DFT results

formula, theory, remark, energy of reaction with all species adsorbed separately [eV]
CH₃C(O)₂CHC(CH₃)O(ads) → CH₃C(CH)O(ads) + CH₃C(O)O(ads) on Ru(0001), r2SCAN+rVV10//rev-vdW-DF2, not checked against measurements, -1.09
cyclo[C(CHC)CCCHCHCH]* + O* → cyclo[C(CC)CCCHCHCH]* + OH* on Mo(321), RPBE//rev-vdW-DF2, not checked against measurements, 0.48